Calculated properties

| Compound | Space group | Case | Theory | First-inflection energy of the selenium K absorption edge with a full 1s core hole [eV] | Position of the lowest-energy peak in the selenium K-edge X-ray absorption spectrum calculated with a full 1s core hole [eV] | σ_abs at the first Se K-edge XAS peak (FCH) [Mb] | Se K-edge XANES main peak position with a full core hole [eV] |
|---|---|---|---|---|---|---|---|
| monoclinic In₇Se₂S₇ | No. 12 | element: Se, hole: whole | r²SCAN, with a whole hole | 12676.5 | 12681.7 | 0.0203 | 12681.7 |